Crystal & Space group & Case & Theory & Result \\
\hline
Be$_2$SnGeAs$_4$ & I$\bar{4}$ & - & mBEEF & hole mass (harmonic mean over directions) 0.192 m_e \\
SrPbO$_3$ & R$\bar{3}$ & in the unit cell of BaPbO$_3$ & r2SCAN & lowest optical phonon at the zone centre (negative if imaginary) 88.97 cm⁻¹; mean electronic relative permittivity 4.432; long-wavelength refractive index (mean over directions) 2.105 \\